Rh solute at the Σ11 (332)/[1-10] symmetrical tilt grain boundary of bcc Mo (solute on the Mo site 1.9 Å away from the interface plane, boundary area of 0.93 nm² per solute atom) was studied in DFT (r2SCAN) (remark: this method missed its lab check), where its segregation energy from a substitutional site in bulk Mo (negative if bound) equals -1.28 eV.